Calculations on trigonal TiPtS$_{4}$ in No. 164 with rev-vdW-DF2 yield a DOS within ~0.2 eV of E$_{F}$ of 0.184 states/eV per atom. With rev-vdW-DF2, we obtain for Ce2GeCl2 in P-3m1 (at 4 GPa) a DOS within ~0.2 eV of E$_{F}$ of 2.632 states/eV per atom, a spin polarization around the Fermi energy of 87.98 % and a maximum local spin moment of 0.806 Bohr magnetons. Calculations on rock-salt ScN in Fm-3m (+1.5% biaxial strain in the (110) plane) with LDA yield a DOS within ~0.2 eV of E$_{F}$ of 0.032 states/eV per atom, a strain energy E$_{s}$ of 7.622 meV atom⁻¹ and an average in-plane stress (σ$_{xx}$ + σ$_{yy}$)/2 (tensile > 0) of 7.432 GPa. Calculations on Ti$_{2}$ZnN MAX phase with PBEsol yield a DOS within ~0.2 eV of E$_{F}$ of 0.537 states/eV per atom.